First-principles data

r2SCAN+rVV10 predicts that AgBiTeSe (space group P6₃mc, #186) has a mean Bader charge on silver atoms of 0.22 e, a mean Bader charge on bismuth atoms of 1.01 e, a mean Bader charge on tellurium atoms of -0.51 e and a mean Bader charge on selenium atoms of -0.72 e.

r2SCAN gives intermetallic Ta₂NbPt₈ (space group C2/m, #12) an average interband ε₂ between 800 and 2500 nm of 41.

r2SCAN predicts that LaBSe₃ (space group P2₁/c, #14) has a B quadrupolar coupling constant CQ (absolute value) of 1.93 MHz and a highest nuclear quadrupole resonance frequency of boron of 0.970 MHz.

r2SCAN+rVV10 shifted to the HSE06 gap predicts that Cs₂TlHCl₆ (space group I4mm, #107) has a RI (long-wavelength limit) of 1.79, a high-frequency dielectric constant ε∞ of 3.20, a real part of the complex refractive index at 589 nm of 1.84, a Δn(λ → ∞) of 0.042, a birefringence at 589 nm of 0.055 and a Vd of 19.

HSE06 gives the francium potassium platinum oxide FrK₂PtO₂ (space group Pnnm, #58) a maximum absolute local magnetic moment on Pt (atomic-sphere integration) of 0.43 Bohr magnetons and a maximum absolute local magnetic moment on O (atomic-sphere integration) of 0.21 Bohr magnetons.

r2SCAN predicts that the barium copper antimonide BaCu₂Sb₂ (space group I4/mmm, #139) has an Im ε_inter at ħω = 3 eV of 13 and an Im ε_inter at ħω = 5 eV of 7.1.

r2SCAN predicts that intermetallic HoAl₃ (space group R3̄m, #166) has a Ho 5d orbital occupancy per atom of 2.6, an occupied Ho 5d band center relative to the Fermi level of -2.36 eV, an Al 3p orbital occupancy per atom of 2.1 and an occupied Al 3p band center relative to the Fermi level of -3.28 eV.

r2SCAN gives intermetallic Ir₂Cu (space group P3̄m1, #164) a Fermi-level DOS projected onto Ir 5d orbitals (per eV per Ir atom) of 0.83 and a Fermi-level DOS projected onto Cu 3d orbitals (per eV per Cu atom) of 0.22.

r2SCAN+U gives K2Co3F8 (space group C2/m) a K 3p orbital occupancy per atom of 6.0, a K 3p-band center vs. VBM (occupied states) of -11.62 eV, a Co 3d orbital occupancy per atom of 7.1, a Co 3d-band center vs. VBM (occupied states) of -2.32 eV, a F 2p orbital occupancy per atom of 5.8 and a F 2p-band center vs. VBM (occupied states) of -3.91 eV.

r2SCAN+rVV10 gives C₁₁H₁₄ClN₃O₂S (space group P1̄, #2) an elastic stiffness C24 of -0.8 GPa, an elastic stiffness C25 of 0.5 GPa, an elastic stiffness C26 of -0.1 GPa, an elastic stiffness C34 of 0.2 GPa, an elastic stiffness C35 of -0.3 GPa and an elastic stiffness C36 of 2.4 GPa.

r2SCAN predicts that kagome Fe₃Sn₂ (space group R3̄m, #166) has a mean atoms-in-molecules (AIM) basin volume for Fe of 12.7 Å3 and a mean atoms-in-molecules (AIM) basin volume for Sn of 21.9 Å3.

r2SCAN gives intermetallic ScZrCuGa (space group F4̄3m, #216) a CIELAB lightness of 74, an a* value of 3, a b* coordinate in CIELAB colour space of 2 and a C* of 3.